formula & system & functional & remark & per-cell infrared absorption intensity for light polarized normal to the surface [km/mol] \\
\hline
hydrogen-covered 2×1 silicon (001) surface & band of the twist of GeH2 bonded to two Si (mixed with the wag of GeH2 bonded to two Si; 2 modes per cell) at the reacting site before the step H* + H* → H2(g) (with one atom from each of two neighbouring top atoms that aren't dimerised (GeH-H and GeH-H); each site atom also has an outer H), 2.4 nm² cell & DFT (PBEsol) & not checked against measurements & 0.0 \\
(0001)-oriented α-Al$_{2}$O$_{3}$ with a hydroxylated surface (15.3 bridging OH sites/nm²) & band of the bend of OH bonded to two Al (the highest in wavenumber of 3 such; 5 modes per cell) at the reacting site before the step O-H* + MoCl5 → O-MoCl4* + HCl, 1.4 nm² cell & rev-vdW-DF2 & not checked against measurements & 53 \\
amorphous SiO$_{2}$ slab bearing 4.1 OH per square nanometer of surface & band of the antisymmetric C-H stretch of CH3 bonded to Si (4 modes per cell) at the reacting site before the step O-H* + O-SiMe2(NMe2)* → (O)2SiMe2* + HNMe2 (earlier: SiMe2(NMe2)2 binds at O-H and loses NMe2 as HNMe2), 1.5 nm² cell & DFT (PBEsol) & not checked against measurements; one small patch, and a learned potential made the glass & 4.2 \\
hydroxylated monoclinic HfO2(-111), with 2.3 terminal OH and 2.3 bridging OH per nm² & band of the bend of OH bonded to two Hf (the higher in wavenumber of 2 such; one mode per cell) at the reacting site before the step O-H* + SiMe3Cl → O-SiMe3* + HCl, 1.3 nm² cell & rev-vdW-DF2 & not checked against measurements & 0.2 \\